Compound & Case & Functional & Lattice constant a [Å] & Lattice constant c [Å] & Density [g/cm³] & Mean distance to the nearest neighbour [Å] & Shortest distance from N to its first shell of neighbours [Å] & Longest distance from N to its first shell of neighbours [Å] & lab value \\
\hline
2H-aluminum nitride & uniaxial strain ∥ [0001]: +0.5% & r²SCAN & 3.104 & 5.004 & 3.261 & 1.889 & 1.889 & 1.904 & unstrained AlN (2H, P63mc): density = 3.26 g/cm³; unstrained AlN (wurtzite, P63mc): a = 3.112 Å (300 K) \\